[r2SCAN] Ca2Ga3GeRh4 (space group P-4m2): optical absorption per unit volume of a small spherical particle in water between 400 and 700 nm = 22 μm²/μm³, optical absorption per unit volume of a small spherical particle in water between 700 and 1350 nm = 5.3 μm²/μm³
[r2SCAN] NbTaZn (space group Cmme): optical absorption per unit volume of a small spherical particle in water between 400 and 700 nm = 14 μm²/μm³, optical absorption per unit volume of a small spherical particle in water between 700 and 1350 nm = 4.1 μm²/μm³
[r2SCAN] FNiSb (space group Pmmn): optical absorption per unit volume of a small spherical particle in water between 400 and 700 nm = 19 μm²/μm³, optical absorption per unit volume of a small spherical particle in water between 700 and 1350 nm = 7.0 μm²/μm³
[r2SCAN] CuHf2Zn (space group Fm-3m): optical absorption per unit volume of a small spherical particle in water between 400 and 700 nm = 16 μm²/μm³, optical absorption per unit volume of a small spherical particle in water between 700 and 1350 nm = 5.6 μm²/μm³
[r2SCAN] PPd5V (space group P4/mmm): optical absorption per unit volume of a small spherical particle in water between 400 and 700 nm = 12 μm²/μm³, optical absorption per unit volume of a small spherical particle in water between 700 and 1350 nm = 3.5 μm²/μm³
[r2SCAN] CHf2Sb (space group R-3m): optical absorption per unit volume of a small spherical particle in water between 400 and 700 nm = 19 μm²/μm³, optical absorption per unit volume of a small spherical particle in water between 700 and 1350 nm = 5.4 μm²/μm³
[r2SCAN] PtS3Se2Y6 (space group C2/m): optical absorption per unit volume of a small spherical particle in water between 400 and 700 nm = 34 μm²/μm³, optical absorption per unit volume of a small spherical particle in water between 700 and 1350 nm = 8.7 μm²/μm³
[r2SCAN] Cr3SiTa2 (space group P63/mmc): optical absorption per unit volume of a small spherical particle in water between 400 and 700 nm = 10 μm²/μm³, optical absorption per unit volume of a small spherical particle in water between 700 and 1350 nm = 2.9 μm²/μm³
[r2SCAN] GaSn6Sr2 (space group Amm2): optical absorption per unit volume of a small spherical particle in water between 400 and 700 nm = 18 μm²/μm³, optical absorption per unit volume of a small spherical particle in water between 700 and 1350 nm = 3.8 μm²/μm³
[r2SCAN] Ba3Mg4Pd4 (space group Immm): optical absorption per unit volume of a small spherical particle in water between 400 and 700 nm = 24 μm²/μm³, optical absorption per unit volume of a small spherical particle in water between 700 and 1350 nm = 6.4 μm²/μm³
[r2SCAN] AlLi4MgPt2 (space group P-4m2): optical absorption per unit volume of a small spherical particle in water between 400 and 700 nm = 29 μm²/μm³, optical absorption per unit volume of a small spherical particle in water between 700 and 1350 nm = 3.0 μm²/μm³
[r2SCAN] Cu4Hf2Pd3 (space group C2/m): optical absorption per unit volume of a small spherical particle in water between 400 and 700 nm = 11 μm²/μm³, optical absorption per unit volume of a small spherical particle in water between 700 and 1350 nm = 5.7 μm²/μm³